DFT results

r2SCAN run on Y3Ni7Al2 (R-3m) finished: 4d-projected electron count per Y site in the occupied bands = 2.3, centroid of the occupied Y 4d PDOS (EF = 0) = -2.50 eV, 3d-projected electron count per Ni site in the occupied bands = 8.9, centroid of the occupied Ni 3d PDOS (EF = 0) = -2.03 eV, 3p-projected electron count per Al site in the occupied bands = 2.4, centroid of the occupied Al 3p PDOS (EF = 0) = -3.60 eV
r2SCAN run on BaGaAl (Cm) finished: 3p-projected electron count per Al site in the occupied bands = 2.5, centroid of the occupied Al 3p PDOS (EF = 0) = -2.41 eV
r2SCAN run on CeAuSn (P6_3/mmc) finished: 5d-projected electron count per Ce site in the occupied bands = 2.0, centroid of the occupied Ce 5d PDOS (EF = 0) = -2.67 eV, 4f-projected electron count per Ce site in the occupied bands = 1.2, centroid of the occupied Ce 4f PDOS (EF = 0) = -0.53 eV, 5d-projected electron count per Au site in the occupied bands = 9.6, centroid of the occupied Au 5d PDOS (EF = 0) = -5.10 eV
r2SCAN run on Zr5Co4Ru (P4/mmm) finished: 4d-projected electron count per Zr site in the occupied bands = 3.1, centroid of the occupied Zr 4d PDOS (EF = 0) = -2.47 eV, 3d-projected electron count per Co site in the occupied bands = 7.7, centroid of the occupied Co 3d PDOS (EF = 0) = -2.45 eV, 4d-projected electron count per Ru site in the occupied bands = 7.4, centroid of the occupied Ru 4d PDOS (EF = 0) = -2.71 eV